{"compound": "ordered Hf0.5Zr0.5O2", "space_group": "P-1, #2", "system": "Sc dopant on a Zr site, atomically ordered alloy", "method": "r²SCAN", "N_unpaired (q = +1)": 0.0, "N_unpaired (q = 0)": 1, "N_unpaired (q = -1)": 0.0}